DFT results

Q: What does DFT-HSE06 give for the Bi(Si)-Si(i) complex in diamond cubic Si (minimum-energy configuration at every charge state)?
A: The relaxation volume in charge state 0 is 26.2 Å3, the minimum dE_f/dε over defect orientations for biaxial tensile strain in the (001) plane, charge state 0 is -313 meV/%, the maximum dE_f/dε over defect orientations for biaxial tensile strain in the (001) plane, charge state 0 is 20 meV/%, the strain derivative of the defect formation energy for uniaxial stress along [110] (tensile strain positive), charge state 0, minimum over defect orientations is -191 meV/% and the highest slope of formation energy vs. tensile strain among defect orientations, uniaxial stress along [110], charge 0 is 10 meV/%.

Q: What does DFT-r2SCAN give for Ag on Zn's site next to interstitial Li in wurtzite ZnO in P63mc (in its lowest form at each charge) (remark: not checked against measurements)?
A: The relaxation volume in charge state +1 with the Fermi level at the valence band maximum is 12.4 Å3, the charge-state +1 relaxation volume, Fermi level pinned to the conduction band edge is 14.0 Å3, the strain derivative of the defect formation energy, dE_f/dε, for biaxial tension in the (001) plane, q = +1, E_F at the VBM is -90 meV/%, the strain derivative of the defect formation energy for uniaxial stress along [100] (tensile strain positive), charge state +1, E_F at the VBM, minimum over defect orientations is -41 meV/% and the maximum strain derivative of the defect formation energy over orientations, uniaxial tension along [100], charge state +1, Fermi level at the VBM is -15 meV/%.

Q: What does DFT-HSE06 give for the Ga(Mg)-Li(Mg) complex in rock-salt MgO (minimum-energy configuration at every charge state) (remark: not checked against measurements)?
A: The relaxation volume in charge state +1 with the Fermi level at the valence band maximum is -0.6 Å3 and the charge-state +1 relaxation volume, Fermi level pinned to the conduction band edge is 9.7 Å3.

Task: estimate the DFT-r2SCAN result for Si on Hf's site next to W on Hf's site in HfZrO4 in Pc (an ordered alloy, in its lowest form at each charge) (remark: not checked against measurements).
Answer: relaxation volume in charge state 0 -0.1 Å3

Task: estimate the DFT-HSE06 result for C on O's site next to Sc on Hf's site in HfO2 in Pca21 (in its lowest form at each charge) (remark: not checked against measurements).
Answer: relaxation volume in charge state -1 with the Fermi level at the valence band maximum 6.9 Å3, charge-state -1 relaxation volume, Fermi level pinned to the conduction band edge 5.5 Å3, strain derivative of the defect formation energy, dE_f/dε, for biaxial tension in the (001) plane, q = -1, E_F at the VBM -73 meV/% and slope of defect formation energy vs. tensile strain, uniaxial stress along [100], charge -1, Fermi level at the valence band edge 76 meV/%

Task: estimate the DFT-r2SCAN result for the C(O)-Ge(Ga) complex in β-Ga2O3 (minimum-energy configuration at every charge state) (remark: not checked against measurements).
Answer: relaxation volume in charge state +1 with the Fermi level at the valence band maximum 4.0 Å3, charge-state +1 relaxation volume, Fermi level pinned to the conduction band edge 11.3 Å3, strain derivative of the defect formation energy, dE_f/dε, for biaxial tension in the (001) plane, q = +1, E_F at the VBM -224 meV/% and slope of defect formation energy vs. tensile strain, uniaxial stress along [100], charge +1, Fermi level at the valence band edge -94 meV/%

Q: What does DFT-r2SCAN give for the Hf(In)-O(i) complex in bixbyite In2O3 (minimum-energy configuration at every charge state) (remark: the pair may not be bound; not checked against measurements)?
A: The relaxation volume in charge state +2 with the Fermi level at the valence band maximum is 8.9 Å3 and the charge-state +2 relaxation volume, Fermi level pinned to the conduction band edge is 19.7 Å3.

Task: estimate the DFT-PBEsol result for Ti(i) in zinc-blende InP in F-43m, no. 216 (in the lowest-energy configuration along its migration path) (remark: the same calculation in r2SCAN missed its lab check).
Answer: relaxation volume in charge state +4 with the Fermi level at the valence band maximum 28.8 Å3 and charge-state +4 relaxation volume, Fermi level pinned to the conduction band edge 80.2 Å3

Q: What does DFT-r2SCAN give for the N(i)-Va(Al) complex in Al2Sc in Fd-3m, no. 227?
A: The defect relaxation volume (192-site supercell) is 3.1 Å3, the shortest defect–Al distance is 1.85 angstrom and the N–vacancy-centre distance is 2.88 angstrom.

Task: estimate the DD-r²SCAN result for the N(C)-H(i) complex in 4H-SiC (minimum-energy configuration at every charge state) (remark: not checked against measurements).
Answer: relaxation volume in charge state 0 -0.2 Å3, slope of the defect formation energy versus biaxial strain in the (001) plane (tensile positive) for charge state 0 30 meV/%, strain derivative of the defect formation energy for uniaxial stress along [100] (tensile strain positive), charge state 0, minimum over defect orientations 1 meV/% and highest slope of formation energy vs. tensile strain among defect orientations, uniaxial stress along [100], charge 0 34 meV/%

Task: estimate the DFT-PBEsol result for Ag(i) in cubic Sc2O3 (in the lowest-energy configuration along its migration path) (remark: a rival form or path lies close; not checked against measurements).
Answer: relaxation volume in charge state +1 with the Fermi level at the valence band maximum 14.2 Å3 and charge-state +1 relaxation volume, Fermi level pinned to the conduction band edge 15.2 Å3

Q: What does DFT-HSE06 give for the P(Si)-Va(Si) complex in zircon (ZrSiO4) (minimum-energy configuration at every charge state) (remark: not checked against measurements)?
A: The relaxation volume in charge state -3 with the Fermi level at the valence band maximum is 11.6 Å3, the charge-state -3 relaxation volume, Fermi level pinned to the conduction band edge is -1.6 Å3, the strain derivative of the defect formation energy, dE_f/dε, for biaxial tension in the (001) plane, q = -3, E_F at the VBM is -169 meV/%, the strain derivative of the defect formation energy for uniaxial stress along [100] (tensile strain positive), charge state -3, E_F at the VBM, minimum over defect orientations is -82 meV/% and the maximum strain derivative of the defect formation energy over orientations, uniaxial tension along [100], charge state -3, Fermi level at the VBM is -79 meV/%.

Q: What does DFT-r2SCAN give for the O(i)-Va(Al) complex in Al8Mo3 in C2/m, no. 12 (Al vacancy on Wyckoff 4i, NN Al at 2.68 Å, β = 101°)?
A: The defect relaxation volume (220-site supercell) is -1.3 Å3, the shortest defect–Al distance is 1.89 angstrom and the O–vacancy-centre distance is 1.89 angstrom.

Task: estimate the DFT-r2SCAN result for the S(O)-Va(O) complex in anatase (TiO2) (in the lowest-energy configuration along its migration path) (remark: a rival form or path lies close; not checked against measurements).
Answer: relaxation volume in charge state +2 with the Fermi level at the valence band maximum 12.6 Å3 and charge-state +2 relaxation volume, Fermi level pinned to the conduction band edge 11.5 Å3

Task: estimate the DFT-HSE06 result for Hf on Si's site next to interstitial F in alpha-quartz SiO2 in P3221 (in its lowest form at each charge) (remark: not checked against measurements).
Answer: relaxation volume in charge state -1 with the Fermi level at the valence band maximum 49.5 Å3, charge-state -1 relaxation volume, Fermi level pinned to the conduction band edge 32.6 Å3, strain derivative of the defect formation energy, dE_f/dε, for biaxial tension in the (001) plane, q = -1, E_F at the VBM -237 meV/%, strain derivative of the defect formation energy for uniaxial stress along [100] (tensile strain positive), charge state -1, E_F at the VBM, minimum over defect orientations -158 meV/% and maximum strain derivative of the defect formation energy over orientations, uniaxial tension along [100], charge state -1, Fermi level at the VBM -72 meV/%

Task: estimate the DD-r²SCAN result for the C(Al)-H(i) complex in sapphire (Al2O3) (minimum-energy configuration at every charge state) (remark: not checked against measurements).
Answer: relaxation volume in charge state 0 1.7 Å3, slope of the defect formation energy versus biaxial strain in the (001) plane (tensile positive) for charge state 0 156 meV/% and ∂E_form/∂ε for [100] uniaxial loading with free lateral relaxation, tensile strain positive, charge 0 55 meV/%

Q: What does DFT-HSE06 give for Sc on Al's site next to Sc on Al's site in wurtzite AlN in P63mc (in its lowest form at each charge) (remark: not checked against measurements)?
A: The relaxation volume in charge state 0 is 13.8 Å3, the slope of the defect formation energy versus biaxial strain in the (001) plane (tensile positive) for charge state 0 is -371 meV/%, the strain derivative of the defect formation energy for uniaxial stress along [100] (tensile strain positive), charge state 0, minimum over defect orientations is -134 meV/% and the highest slope of formation energy vs. tensile strain among defect orientations, uniaxial stress along [100], charge 0 is -130 meV/%.

Q: What does DFT-PBEsol give for Be on Au's site in Au in Fm-3m (remark: this method missed its lab check)?
A: The relaxation volume ΔV_rel is -5.1 Å3, the slope of the defect formation energy versus biaxial strain in the (111) plane (tensile positive) is 34 meV/%, the minimum ∂E_form/∂ε over orientations, uniaxial tension along [100] with lateral relaxation is -5 meV/% and the strain derivative of the defect formation energy for uniaxial stress along [100] (tensile strain positive), maximum over defect orientations is 9 meV/%.

Q: What does DFT-r2SCAN give for Cr(C) in cubic diamond (C) (minimum-energy configuration at every charge state)?
A: The relaxation volume in charge state -1 with the Fermi level at the valence band maximum is 10.2 Å3, the charge-state -1 relaxation volume, Fermi level pinned to the conduction band edge is 9.4 Å3, the min. slope of formation energy vs. (001) biaxial tensile strain across orientational variants of the defect, q = -1, E_F = VBM is -542 meV/%, the biaxial strain coefficient of the defect formation energy ((001) plane, tensile positive), highest value over all orientations, charge state -1, Fermi energy at the valence-band edge is -460 meV/%, the strain derivative of the defect formation energy for uniaxial stress along [110] (tensile strain positive), charge state -1, E_F at the VBM, minimum over defect orientations is -267 meV/% and the maximum strain derivative of the defect formation energy over orientations, uniaxial tension along [110], charge state -1, Fermi level at the VBM is -227 meV/%.

Task: estimate the DFT-r2SCAN result for interstitial chlorine diffusion in IrSi in Pnma, no. 62 (highest-energy transition state for [010] diffusion, Cl with 3 Si and 2 Ir nearest neighbours, displaced host Si) (remark: rough, from a coarse k-mesh).
Answer: relaxation volume ΔV_rel 20.6 Å3

Task: estimate the DFT-PBEsol result for Pt(i) in cubic ZnS (in the lowest-energy configuration along its migration path) (remark: not checked against measurements).
Answer: relaxation volume in charge state 0 21.4 Å3

Q: What does DFT-HSE06 give for the C(As)-Sn(Ga) complex in zinc-blende GaAs in F-43m, no. 216 (minimum-energy configuration at every charge state)?
A: The relaxation volume in charge state 0 is -17.6 Å3, the slope of the defect formation energy versus biaxial strain in the (001) plane (tensile positive) for charge state 0 is 91 meV/%, the strain derivative of the defect formation energy for uniaxial stress along [110] (tensile strain positive), charge state 0, minimum over defect orientations is 42 meV/% and the highest slope of formation energy vs. tensile strain among defect orientations, uniaxial stress along [110], charge 0 is 48 meV/%.

Q: What does DFT-HSE06 give for the Si(Al)-Va(O) complex in rhombohedral perovskite LaAlO3 (minimum-energy configuration at every charge state) (remark: rough, as the host's stress is far from linear; the pair may not be bound; not checked against measurements)?
A: The relaxation volume in charge state +2 with the Fermi level at the valence band maximum is -3.1 Å3 and the charge-state +2 relaxation volume, Fermi level pinned to the conduction band edge is -6.1 Å3.

Q: What does DFT-r2SCAN give for Sn(Al) in zinc-blende AlAs (minimum-energy configuration at every charge state) (remark: not checked against measurements)?
A: The relaxation volume in charge state +1 with the Fermi level at the valence band maximum is 9.9 Å3, the charge-state +1 relaxation volume, Fermi level pinned to the conduction band edge is 6.8 Å3, the strain derivative of the defect formation energy, dE_f/dε, for biaxial tension in the (001) plane, q = +1, E_F at the VBM is -49 meV/% and the slope of defect formation energy vs. tensile strain, uniaxial stress along [110], charge +1, Fermi level at the valence band edge is -24 meV/%.

Q: What does DFT-r2SCAN give for phosphorus trapped by the ruthenium vacancy in RuO2 in P4_2/mnm, no. 136 (P adjacent to 6 O) (remark: run without spin, though r2SCAN would give the crystal moments; rough, from a coarse k-mesh)?
A: The relaxation volume ΔV_rel is -9.5 Å3.

Q: What does DFT-r2SCAN give for the Zr(Y)-Zr(Y) complex in cubic Y2O3 in Ia-3, no. 206 (minimum-energy configuration at every charge state) (remark: the pair may not be bound; not checked against measurements)?
A: The relaxation volume in charge state +2 with the Fermi level at the valence band maximum is -13.6 Å3, the charge-state +2 relaxation volume, Fermi level pinned to the conduction band edge is -4.9 Å3, the min. slope of formation energy vs. (001) biaxial tensile strain across orientational variants of the defect, q = +2, E_F = VBM is 120 meV/%, the biaxial strain coefficient of the defect formation energy ((001) plane, tensile positive), highest value over all orientations, charge state +2, Fermi energy at the valence-band edge is 129 meV/%, the strain derivative of the defect formation energy for uniaxial stress along [110] (tensile strain positive), charge state +2, E_F at the VBM, minimum over defect orientations is 34 meV/% and the maximum strain derivative of the defect formation energy over orientations, uniaxial tension along [110], charge state +2, Fermi level at the VBM is 62 meV/%.

Q: What does DFT-r2SCAN give for the Ca(Ga)-S(N) complex in wurtzite GaN (minimum-energy configuration at every charge state) (remark: not checked against measurements)?
A: The relaxation volume in charge state +1 with the Fermi level at the valence band maximum is 22.6 Å3, the charge-state +1 relaxation volume, Fermi level pinned to the conduction band edge is 28.3 Å3, the strain derivative of the defect formation energy, dE_f/dε, for biaxial tension in the (001) plane, q = +1, E_F at the VBM is -532 meV/%, the strain derivative of the defect formation energy for uniaxial stress along [100] (tensile strain positive), charge state +1, E_F at the VBM, minimum over defect orientations is -184 meV/% and the maximum strain derivative of the defect formation energy over orientations, uniaxial tension along [100], charge state +1, Fermi level at the VBM is -178 meV/%.

Q: What does DFT-HSE06 give for the In(Sn)-Nb(Sn) complex in rutile SnO2 (minimum-energy configuration at every charge state) (remark: not checked against measurements)?
A: The relaxation volume in charge state +1 with the Fermi level at the valence band maximum is 3.0 Å3 and the charge-state +1 relaxation volume, Fermi level pinned to the conduction band edge is 11.8 Å3.

Task: estimate the DD-r²SCAN result for Si on In's site next to a vacancy of In in CuAu-I ordered InGaAs2 in P-4m2 (an ordered alloy, in its lowest form at each charge) (remark: not checked against measurements).
Answer: relaxation volume in charge state -1 with the Fermi level at the valence band maximum -41.2 Å3, charge-state -1 relaxation volume, Fermi level pinned to the conduction band edge -57.1 Å3, strain derivative of the defect formation energy, dE_f/dε, for biaxial tension in the (001) plane, q = -1, E_F at the VBM 242 meV/%, min ∂E_form/∂ε for uniaxial stress along tetragonal [100], tension positive, minimum taken over orientations, charge state q = -1, ε_F = VBM 70 meV/% and upper limit over orientations of the formation energy vs. tensile strain slope, [100] uniaxial stress in the tetragonal setting, charge -1, Fermi energy at the valence band edge 167 meV/%

Q: What does DFT-PBEsol give for the Al(Ca)-Va(Ca) complex in cubic CaF2 (in the lowest-energy configuration along its migration path) (remark: a rival form or path lies close; not checked against measurements)?
A: The relaxation volume in charge state -1 with the Fermi level at the valence band maximum is 9.6 Å3 and the charge-state -1 relaxation volume, Fermi level pinned to the conduction band edge is -1.2 Å3.

Q: What does DD-r²SCAN give for Ti(Zn) in zinc-blende ZnTe (minimum-energy configuration at every charge state) (remark: not checked against measurements)?
A: The relaxation volume in charge state +1 with the Fermi level at the valence band maximum is 13.0 Å3, the charge-state +1 relaxation volume, Fermi level pinned to the conduction band edge is 29.9 Å3, the min. slope of formation energy vs. (001) biaxial tensile strain across orientational variants of the defect, q = +1, E_F = VBM is -44 meV/%, the biaxial strain coefficient of the defect formation energy ((001) plane, tensile positive), highest value over all orientations, charge state +1, Fermi energy at the valence-band edge is -25 meV/%, the strain derivative of the defect formation energy for uniaxial stress along [110] (tensile strain positive), charge state +1, E_F at the VBM, minimum over defect orientations is -22 meV/% and the maximum strain derivative of the defect formation energy over orientations, uniaxial tension along [110], charge state +1, Fermi level at the VBM is -13 meV/%.

Q: What does DFT-r2SCAN give for Cl(i) in Ta2N in P-31m, no. 162 (another low-energy site, Cl coordinated by 6 Ta and 1 N, host N displaced off its lattice sites, 2.06 Å from the nearest ideal Ta site) (remark: rough, from a coarse k-mesh)?
A: The relaxation volume ΔV_rel is 13.8 Å3.